Simulation summary

Compound	Case	Theory	Remark	Bonded O–Ti distance [Å]	O(surface)-Si(adsorbate) bond distance [Å]	H···acceptor distance of the hydrogen bond accepted from O [Å]
anatase TiO<sub>2</sub>(001) hydroxylated to 4.7 terminal OH groups/nm²	surface O atom (bonded to Ti, and to Si of the adsorbate; accepting an H bond from O; 0.1 Å above the adsorbate-free surface's top heavy atom) beside the adsorbed product of the step O-H* + SiH(NMe2)3 → O-SiH(NMe2)2* + HNMe2, 0.78 nm⁻² coverage	r2SCAN+rVV10	the real surface's full reconstruction is left out; the product may have lower forms	1.86	1.64	1.66